Calculated properties

At the r²SCAN on HSE06 geometries level, a pair made of a Ge dopant on an Al site and the Al vacancy in wurtzite aluminum nitride [P6_3mc, No. 186] (charge -1, spin 1/2, about Cs symmetry, nucleus: Al with 4 N at 1.87 to 1.93 Å, 1.87 Å from the atom with the most spin, mean of 2 alike) shows a ²⁷Al quadrupolar coupling constant of 6.53 MHz and a Voronoi spin population of the atom of -0.004 electrons.